{"formula": "methylated amorphous SiO2 (a model of SiOCH), with 2.8 Si-CH3 and 1.4 OH per nm²", "case": "reaction O-H* + CoCp2 → O-Co(C5H5)* + CpH (CoCp2 = bis(cyclopentadienyl)cobalt), 1.45 nm² cell, gas at 10 Pa", "xc": "transition-state theory on r2SCAN+rVV10", "remark": "not checked against measurements; its electronic state is in doubt; one patch of a glass that a learned potential made; the slab may have a lower form", "Ea for desorption of the gaseous product (Arrhenius, 250 °C) [eV]": 1.11, "log10 of the product desorption prefactor in s⁻¹ (250 °C)": 19.2, "log10[k_des(product) (s⁻¹)] at 250 °C": 8.4}
{"formula": "amorphous Si₃N₄ surface with 4.3 NH₂ nm⁻² and 4.3 NH nm⁻²", "case": "reaction [C2H2N3]* + HfCl4 → Cl* + [C2H2N3]HfCl3 at a full inhibitor layer of 1,2,4-triazole (bound by triazole + NH2* → C2H2N3* + NH3; 3.4 per nm²), less one molecule per cell,, supercell area 1.16 nm², p_gas = 10 Pa", "xc": "transition-state theory on ωB97M-V//r2SCAN+rVV10", "remark": "not checked against measurements; its edge-sharing tetrahedra may be unusually reactive; one patch of a glass that a learned potential made; the slab has a lower form; with estimated vibrations", "Ea for desorption of the gaseous product (Arrhenius, 250 °C) [eV]": 0.91, "log10[k_des(product) (s⁻¹)] at 250 °C": 9.3}
{"formula": "amorphous HfO2 with 6.7 OH per nm²", "case": "reaction [C5H7O2]* + Ru(tmm)(CO)3 → [C5H7O2]Ru(tmm)(CO)2* + CO (Ru(tmm)(CO)3 = tricarbonyl(trimethylenemethane)ruthenium) at a full inhibitor layer of acetylacetone (enol) (bound by Hacac + OH* → C5H7O2* + H2O; 3.3 per nm²), less one molecule per cell,, 1.19 nm² cell, gas at 10 Pa", "xc": "transition-state theory on r2SCAN+rVV10", "remark": "not checked against measurements; one patch of a glass that a learned potential made; with estimated vibrations", "Ea for desorption of the gaseous product (Arrhenius, 250 °C) [eV]": 0.12, "log10 of the product desorption prefactor in s⁻¹ (250 °C)": 13.9, "log10[k_des(product) (s⁻¹)] at 250 °C": 12.8}
{"formula": "amorphous Al₂O₃ with 7.2 OH/nm²", "case": "reaction O-H* + BCl3 → O-BCl2* + HCl, supercell area 1.11 nm², p_gas = 10 Pa", "xc": "transition-state theory on r2SCAN+rVV10", "remark": "not checked against measurements; one patch of a glass that a learned potential made; other bonds change too; the slab has a lower form; with estimated vibrations", "Ea for desorption of the gaseous product (Arrhenius, 250 °C) [eV]": 0.47, "log10 of the product desorption prefactor in s⁻¹ (250 °C)": 15.4, "log10[k_des(product) (s⁻¹)] at 250 °C": 10.8}